We ran r²SCAN on NiPt₃Zn₄ (space group #139) and found that its reflectivity (450 nm) is 51 %, its reflectivity (550 nm) is 58 %, its reflectivity (633 nm) is 60 % and its reflectivity (650 nm) is 61 %. When Mg6Pd2Au (space group P-3m1) is calculated with r²SCAN, the reflectivity (450 nm) is 67 %, the reflectivity (550 nm) is 70 %, the reflectivity (633 nm) is 76 % and the reflectivity (650 nm) is 76 %. When Mg4NiSn (space group Immm) is calculated with r²SCAN, the reflectivity (450 nm) is 69 %, the reflectivity (550 nm) is 66 %, the reflectivity (633 nm) is 68 % and the reflectivity (650 nm) is 68 %. We ran r²SCAN on ScPtAl₂ (space group #63) and found that its reflectivity (450 nm) is 48 %, its reflectivity (550 nm) is 53 %, its reflectivity (633 nm) is 56 % and its reflectivity (650 nm) is 57 %. We ran r2SCAN+rVV10 on Sn₆As₂Se₃S (space group #12) and found that its reflectivity (450 nm) is 67 %, its reflectivity (550 nm) is 69 %, its reflectivity (633 nm) is 64 % and its reflectivity (650 nm) is 63 %. When BaLa₂YRu (space group #123) is calculated with r²SCAN, the reflectivity (450 nm) is 55 %, the reflectivity (550 nm) is 53 %, the reflectivity (633 nm) is 49 % and the reflectivity (650 nm) is 49 %. When CaMg5Sn6 (space group Immm) is calculated with r²SCAN, the reflectivity (450 nm) is 66 %, the reflectivity (550 nm) is 68 %, the reflectivity (633 nm) is 72 % and the reflectivity (650 nm) is 74 %. When Ga₄SnBi (space group #216) is calculated with r²SCAN, the reflectivity (450 nm) is 90 %, the reflectivity (550 nm) is 90 %, the reflectivity (633 nm) is 90 % and the reflectivity (650 nm) is 90 %. When Y₆GeS₄ (space group #63) is calculated with r²SCAN, the reflectivity (450 nm) is 39 %, the reflectivity (550 nm) is 38 %, the reflectivity (633 nm) is 53 % and the reflectivity (650 nm) is 54 %. We ran r²SCAN on Li₁₃Cd₃ (space group #38) and found that its reflectivity (450 nm) is 70 %, its reflectivity (550 nm) is 75 %, its reflectivity (633 nm) is 83 % and its reflectivity (650 nm) is 85 %. We ran r²SCAN on Y₃Mg₃Ir₂Al (space group #189) and found that its reflectivity (450 nm) is 59 %, its reflectivity (550 nm) is 58 %, its reflectivity (633 nm) is 61 % and its reflectivity (650 nm) is 62 %. When Y₄GaSbTe₂ (space group #10) is calculated with r2SCAN+rVV10, the reflectivity (450 nm) is 33 %, the reflectivity (550 nm) is 33 %, the reflectivity (633 nm) is 33 % and the reflectivity (650 nm) is 34 %.